one-shot HSE06 on r2SCAN+rVV10 orbitals and geometries gives a t-Hf0.5Zr0.5O2 (001) slab in vacuum (P42/nmc, 6 cation layers) (indexed on a 3.6 × 3.6 × 5.2 Å cell, Hf and Zr in alternate planes, in-plane lattice relaxed, with areas as cut, bare) (remark: not checked against measurements; the film left that phase as it relaxed, and what it became depends on the search) a slab energy in excess of the bulk crystal divided by the total area of both surfaces of 0.803 J/m^2 and a total energy relative to the bulk m-phase (P21/c) of 339.8 meV per cation.
LDA on r2SCAN+rVV10 geometries gives a free-standing (111) film of 5 cation layers cut from polar orthorhombic (Pca21) HfO2 (polar axis c, at -3% biaxial strain, bare, faces named by its polarization as cut) (remark: not checked against measurements; the film left that phase as it relaxed, and what it became depends on the search) a surface excess energy per unit area, averaged over both sides and referenced to the equally strained crystal of 1.404 J/m^2, a ΔE vs. unstrained bulk m-phase (P21/c) of 462.1 meV per cation and a vacuum level (VL) offset of the +P face with respect to the −P face of -0.01 eV.
PBEsol in Quantum ESPRESSO on r2SCAN+rVV10 geometries predicts that an isolated slab with 4 metal-atom layers built from bulk Fm-3m ZrO2 in the (100) orientation (bare) (remark: not checked against measurements; the film left that phase as it relaxed, and what it became depends on the search) has a slab energy in excess of the bulk crystal divided by the total area of both surfaces of 1.188 J/m^2.